Formula, Case, Functional, Mean distance to the nearest neighbour [Å], Shortest distance from Fe to its first shell of neighbours [Å], Longest distance from Fe to its first shell of neighbours [Å]
cubic SrFeO3, "+4.5% uniaxial deformation along [001], cell otherwise fixed", r2SCAN, 2.090, 1.914, 2.000